First-principles data

Task: estimate the LAK on r²SCAN geometries result for an O atom (bonded to 3 In; to 4 In without the defect; 3.25 Å from the defect) at an O vacancy holding two H (charge +2; as one H on metal and a hydroxyl; the missing O was bonded to 4 In; nearest metals In at 2.1 Å, In at 2.5 Å, In at 2.6 Å, In at 3.1 Å and In at 3.7 Å) in amorphous In-Ga-Zn oxide (In:Ga:Zn = 3:1:1) (remark: such values missed their lab check; a learned potential made the glass).
Answer: oxygen-17 quadrupolar coupling C_Q -3.63 MHz

Q: What does r2SCAN give for an O atom (bonded to 2 Ga and 1 Zn; 2.86 Å from the defect) at interstitial H (charge -1; as H on metal; nearest metals Zn at 1.7 Å, Zn at 1.8 Å, Ga at 3.1 Å, Zn at 3.1 Å and Ga at 3.2 Å) in amorphous In-Ga-Zn oxide (In:Ga:Zn = 3:2:1) (remark: such values missed their lab check; a learned potential made the glass; usually not the lowest form at this charge)?
A: The oxygen-17 quadrupolar coupling C_Q is 5.13 MHz and the asymmetry parameter of the nuclear quadrupole interaction is 0.61.

Task: estimate the LAK on r²SCAN geometries result for an O atom (bonded to 2 Ga and 1 Zn; 3.54 Å from the defect) at interstitial H (charge -1; as a hydroxyl; nearest metals Ga at 2.3 Å, Ga at 2.4 Å, Ga at 2.6 Å, Zn at 2.7 Å and Ga at 3.1 Å) in a-Ga-Zn-O (cation ratio Ga:Zn = 5:1) (remark: such values missed their lab check; a learned potential made the glass; metals trap two of the electrons).
Answer: oxygen-17 quadrupolar coupling C_Q 4.28 MHz

Task: estimate the HSE06 on r²SCAN geometries result for an O atom (bonded to 2 In and 1 Ga; 2.82 Å from the defect) at an O vacancy holding one H (charge +1; as H on metal; the missing O was bonded to 2 In and 1 Ga; nearest metals Ga at 1.9 Å, In at 2.1 Å, In at 2.4 Å, Ga at 3.0 Å and In at 3.1 Å) in a-In-Ga-O (cation ratio In:Ga = 2:1) (remark: such values missed their lab check; a learned potential made the glass).
Answer: oxygen-17 quadrupolar coupling C_Q 6.03 MHz

Q: What does r2SCAN give for an O atom (bonded to 1 In, 1 Ga and 1 Zn; 3.01 Å from the defect) at an O vacancy with one H 2.5 Å away (charge -1; as H on metal; the missing O was bonded to 2 In, 1 Ga and 1 Zn; the metals nearest to the vacant site are In at 1.6 Å, Ga at 1.7 Å, Zn at 2.3 Å, In at 2.6 Å and In at 3.5 Å) in amorphous In-Ga-Zn oxide (In:Ga:Zn = 2:3:1) (remark: such values missed their lab check; a learned potential made the glass; metals trap two of the electrons, and in HSE06 such forms are almost never as stable as charge +1)?
A: The oxygen-17 quadrupolar coupling C_Q is 5.37 MHz and the asymmetry parameter of the nuclear quadrupole interaction is 0.42.

Q: What does HSE06 on r²SCAN geometries give for an O atom (bonded to 4 In; 2.79 Å from the defect) at an O vacancy (charge 0; the missing O was bonded to 4 In; nearest metals In at 1.7 Å, In at 2.0 Å, In at 2.3 Å, In at 2.7 Å and In at 3.4 Å) in amorphous In2O3 (remark: such values missed their lab check; a learned potential made the glass)?
A: The oxygen-17 quadrupolar coupling C_Q is -1.25 MHz.

Q: What does HSE06 on r²SCAN geometries give for an O atom (bonded to 3 In and 1 Zn; 3.95 Å from the defect) at an O vacancy holding one H (charge +1; as H on metal; the missing O was bonded to 3 In and 1 Zn; nearest metals Zn at 2.0 Å, In at 2.1 Å, In at 2.2 Å, In at 2.8 Å and In at 3.5 Å) in a-In-Zn-O (cation ratio In:Zn = 2:1) (remark: such values missed their lab check; a learned potential made the glass)?
A: The oxygen-17 quadrupolar coupling C_Q is 3.30 MHz.

Task: estimate the r2SCAN result for an O atom (bonded to 1 In and 3 Zn at 1.85 to 2.25 Å) in a-InGaZnO (In:Ga:Zn = 2:1:3) (defect-free quenched configuration #5) (remark: such values missed their lab check; a learned potential made the glass).
Answer: oxygen-17 quadrupolar coupling C_Q 3.46 MHz and asymmetry parameter of the nuclear quadrupole interaction 0.48

Task: estimate the HSE06 on r²SCAN geometries result for an O atom (bonded to 1 In, 1 Ga and 2 Zn; 2.91 Å from the defect) at an O vacancy (charge +2; the missing O was bonded to 2 In, 1 Ga and 1 Zn; nearest metals Zn at 2.3 Å, Ga at 2.3 Å, In at 2.4 Å, In at 2.4 Å and Zn at 3.7 Å) in melt-quenched amorphous InGaZnO4 (quench rate 3 K/ps) (remark: such values missed their lab check; a learned potential made the glass).
Answer: oxygen-17 quadrupolar coupling C_Q -2.58 MHz

Q: What does HSE06 on r²SCAN geometries give for an O atom (bonded to 1 In, 1 Ga and 1 Zn; 3.74 Å from the defect) at an O vacancy with one H 2.6 Å away (charge -1; as H on metal; the missing O was bonded to 1 In and 2 Ga; the metals nearest to the vacant site are Ga at 1.4 Å, In at 1.9 Å, Ga at 2.1 Å, Zn at 3.1 Å and Ga at 3.4 Å) in amorphous In-Ga-Zn oxide (In:Ga:Zn = 1:4:1) (remark: such values missed their lab check; a learned potential made the glass; metals trap two of the electrons, and in HSE06 such forms are almost never as stable as charge +1)?
A: The oxygen-17 quadrupolar coupling C_Q is 5.74 MHz.

Task: estimate the r2SCAN result for an O atom (bonded to 4 Zn at 1.91 to 2.14 Å) in a-In-Zn-O (cation ratio In:Zn = 1:5) (defect-free quenched configuration #4) (remark: such values missed their lab check; a learned potential made the glass).
Answer: oxygen-17 quadrupolar coupling C_Q -2.18 MHz and asymmetry parameter of the nuclear quadrupole interaction 0.88

Q: What does LAK on r²SCAN geometries give for an O atom (bonded to 2 Ga and 1 Zn; 2.80 Å from the defect) at an O vacancy holding two H (charge 0; as two H on metals; the missing O was bonded to 1 Ga and 2 Zn; nearest metals Ga at 1.8 Å, Zn at 2.0 Å, Zn at 2.1 Å, Zn at 2.8 Å and Zn at 3.7 Å) in a-Ga-Zn-O (cation ratio Ga:Zn = 1:1) (remark: such values missed their lab check; a learned potential made the glass)?
A: The oxygen-17 quadrupolar coupling C_Q is 4.13 MHz.

Q: What does r2SCAN give for an O atom (bonded to 2 In and 1 Ga at 1.82 to 2.25 Å) in a-In-Ga-O (cation ratio In:Ga = 3:1) (defect-free quenched configuration #7) (remark: such values missed their lab check; a learned potential made the glass)?
A: The oxygen-17 quadrupolar coupling C_Q is 5.06 MHz and the asymmetry parameter of the nuclear quadrupole interaction is 0.72.

Task: estimate the r2SCAN result for an O atom (bonded to 4 In; 2.38 Å from the defect) at an O vacancy with one H 2.6 Å away (charge -1; as H on metal; the missing O was bonded to 3 In; the metals nearest to the vacant site are In at 1.7 Å, In at 1.8 Å, In at 2.3 Å, In at 3.1 Å and Ga at 3.4 Å) in a-InGaZnO (In:Ga:Zn = 2:1:1) (remark: such values missed their lab check; a learned potential made the glass; it may ionize in a larger cell; metals trap two of the electrons, and in HSE06 such forms are almost never as stable as charge +1; the sign means little, as η is near 1).
Answer: oxygen-17 quadrupolar coupling C_Q 2.19 MHz and asymmetry parameter of the nuclear quadrupole interaction 0.95

Q: What does r2SCAN give for an O atom (bonded to 1 Ga and 3 Zn at 1.90 to 2.04 Å) in a-InGaZnO (In:Ga:Zn = 5:1:6) (defect-free quenched configuration #5) (remark: such values missed their lab check; a learned potential made the glass)?
A: The oxygen-17 quadrupolar coupling C_Q is -2.51 MHz and the asymmetry parameter of the nuclear quadrupole interaction is 0.51.

Q: What does LAK on r²SCAN geometries give for an O atom (bonded to 1 Ga and 3 Zn; 2.94 Å from the defect) at interstitial H (charge -1; as H on metal; nearest metals Zn at 1.6 Å, Zn at 1.7 Å, Zn at 2.9 Å, Zn at 3.1 Å and Ga at 3.2 Å) in a-Ga-Zn-O (cation ratio Ga:Zn = 1:2) (remark: such values missed their lab check; a learned potential made the glass; usually not the lowest form at this charge)?
A: The oxygen-17 quadrupolar coupling C_Q is 2.90 MHz.

Q: What does HSE06 on r²SCAN geometries give for an O atom (bonded to 1 In and 2 Ga at 1.84 to 2.14 Å) in a-In-Ga-O (cation ratio In:Ga = 1:5) (defect-free quenched configuration #8) (remark: such values missed their lab check; a learned potential made the glass)?
A: The oxygen-17 quadrupolar coupling C_Q is 5.51 MHz.

Task: estimate the HSE06 on r²SCAN geometries result for an O atom (bonded to 4 Zn; 3.41 Å from the defect) at an O vacancy (charge 0; the missing O was bonded to 1 Ga and 2 Zn; nearest metals Zn at 1.3 Å, Ga at 1.6 Å, Ga at 2.8 Å, Zn at 2.9 Å and Zn at 3.4 Å) in a-InGaZnO (In:Ga:Zn = 1:3:6) (remark: such values missed their lab check; a learned potential made the glass).
Answer: oxygen-17 quadrupolar coupling C_Q 3.14 MHz

Q: What does r2SCAN give for an O atom (bonded to 1 In and 3 Zn; 2.67 Å from the defect) at an O vacancy holding two H (charge 0; as two H on metals; the missing O was bonded to 3 In; nearest metals In at 1.9 Å, In at 2.3 Å, In at 2.4 Å, Zn at 3.2 Å and Zn at 3.3 Å) in a-In-Zn-O (cation ratio In:Zn = 1:1) (remark: such values missed their lab check; a learned potential made the glass; includes a lasting rearrangement of the glass)?
A: The oxygen-17 quadrupolar coupling C_Q is 1.16 MHz and the asymmetry parameter of the nuclear quadrupole interaction is 0.40.

Q: What does LAK on r²SCAN geometries give for an O atom (bonded to 1 Ga and 2 Zn; 2.86 Å from the defect) at an O vacancy (charge 0; the missing O was bonded to 1 Ga and 2 Zn; nearest metals Ga at 1.5 Å, Zn at 1.5 Å, Zn at 2.2 Å, Zn at 3.2 Å and Zn at 3.6 Å) in amorphous Ga-Zn oxide (Ga:Zn = 1:5) (remark: such values missed their lab check; a learned potential made the glass)?
A: The oxygen-17 quadrupolar coupling C_Q is 4.13 MHz.

Task: estimate the r2SCAN result for an O atom (bonded to 3 Ga; 3.72 Å from the defect) at an O vacancy (charge +2; the missing O was bonded to 2 Ga and 1 Zn; nearest metals Ga at 2.3 Å, Zn at 2.3 Å, Ga at 2.4 Å, Ga at 3.1 Å and Ga at 3.4 Å) in amorphous Ga-Zn oxide (Ga:Zn = 2:1) (remark: such values missed their lab check; a learned potential made the glass).
Answer: oxygen-17 quadrupolar coupling C_Q 5.94 MHz and asymmetry parameter of the nuclear quadrupole interaction 0.33

Q: What does HSE06 on r²SCAN geometries give for an O atom (bonded to 1 In and 3 Zn; 4.00 Å from the defect) at interstitial H (charge +1; as a hydroxyl; nearest metals Zn at 2.3 Å, Zn at 2.4 Å, Zn at 2.5 Å, In at 2.6 Å and Zn at 2.7 Å) in a-In-Zn-O (cation ratio In:Zn = 1:2) (remark: such values missed their lab check; a learned potential made the glass; includes a lasting rearrangement of the glass)?
A: The oxygen-17 quadrupolar coupling C_Q is 0.87 MHz.

Q: What does LAK on r²SCAN geometries give for an O atom (bonded to 2 In and 1 Zn; 3.02 Å from the defect) at an O vacancy holding one H (charge +1; as H on metal; the missing O was bonded to 1 In and 2 Ga; nearest metals Ga at 1.9 Å, In at 2.1 Å, Ga at 2.4 Å, Zn at 2.8 Å and In at 3.6 Å) in a-InGaZnO (In:Ga:Zn = 1:2:1) (remark: such values missed their lab check; a learned potential made the glass)?
A: The oxygen-17 quadrupolar coupling C_Q is 5.52 MHz.

Q: What does HSE06 on r²SCAN geometries give for an O atom (bonded to 2 In and 1 Zn; 3.97 Å from the defect) at interstitial H (charge -1; as H on metal; nearest metals In at 1.8 Å, In at 1.9 Å, In at 2.1 Å, Zn at 3.1 Å and In at 3.4 Å) in amorphous In-Zn oxide (In:Zn = 5:1) (remark: such values missed their lab check; a learned potential made the glass; the structure isn't a minimum in HSE06; usually not the lowest form at this charge)?
A: The oxygen-17 quadrupolar coupling C_Q is 5.39 MHz.